Simulation summary

According to r2SCAN meta-GGA, the scandium gold aluminum germanide ScAuAl4Ge2 in R-3m, rhombohedral has a total DOS at the Fermi energy calculated with SOC of 0.22 per eV per atom.
At the r2SCAN meta-GGA level, the chromium boride CrB4 in Immm, orthorhombic shows an unscreened free-carrier plasma energy ħω_p of 2.53 eV, a lowest principal unscreened plasma frequency of 1.43 eV, a total solar absorptance of an opaque surface of 53 %, a visible light transmission (VLT) through a 10 nm film of 24 %, a width of the hyperbolic region of 0.00 eV and an average interband contribution to Im(ε) in the 800–2500 nm range of 17.
According to r2SCAN meta-GGA, MgHgSi2As4 in I-4, tetragonal has an energy separation between the two highest valence bands of 0.09 eV.
According to r2SCAN meta-GGA, the copper arsenide Cu4As in I4/m, tetragonal has a number of 3d electrons per copper atom in filled states of 9.7, a centroid of the occupied Cu 3d PDOS (EF = 0) of -3.28 eV, a number of 4s electrons per arsenic atom in filled states of 1.8, a centroid of the occupied As 4s PDOS (EF = 0) of -11.56 eV, a number of 4p electrons per arsenic atom in filled states of 4.0 and a centroid of the occupied As 4p PDOS (EF = 0) of -4.84 eV.
At the r²SCAN+U level, Mn3OF5 in C2/m shows a ΔHf of -2.73 eV atom⁻¹.
At the r2SCAN meta-GGA level, Hf5Co4Pt in P4/mmm shows a dNN(Hf–Co) of 2.75 angstrom and a dNN(Hf–Pt) of 2.85 angstrom.
At the r²SCAN with spin–orbit coupling level, the radium rhenium fluoride RaReF6 in R-3m, rhombohedral shows an anisotropy constant K of -16.1 MJ/m³, an anisotropy energy E_ani of -13 meV per magnetic atom and a spin magnetization of 0.28 T.
According to r²SCAN+rVV10, the lanthanum gallium selenide La2GaSe in Cmcm, orthorhombic has a modulus of rigidity (G) of 33.3 GPa, a modulus of elasticity in tension of 85.1 GPa, a Poisson's coefficient ν of 0.28, a theoretical density of 6.25 g/cm3, a K of 63.8 GPa and a universal anisotropy of 0.97.